| Crystal | Symmetry | System | Theory | Remark | Result |
|---|---|---|---|---|---|
| BaC2 | C2/c | - | DFT-r2SCAN | - | volume 23 Å³/atom |
| LaPd2Al2 | P4/nmm | neutral lanthanum-on-aluminum antisite (4-fold site), relative to the pure elements, supercell of 30 atoms | BEEF-vdW | doubtful: it includes the strain energy of another functional's geometry | formation energy 1.5 eV |
| Sr5Cu3 | Fmmm | neutral copper-site vacancy (9-fold site), supercell of 32 atoms | DFT-HSE06 | - | density of states within about 0.4 eV of the Fermi level 0.616 states/eV per atom |
| L12 PtNi3 | Pm-3m | substitutional hafnium impurity at the nickel site, 1-in-24 replacement | DFT-PBEsol | - | lattice constant a 3.627 Å; mean distance from the doped site to its 12 nearest neighbours 2.625 Å; change in volume per atom 2.226 % |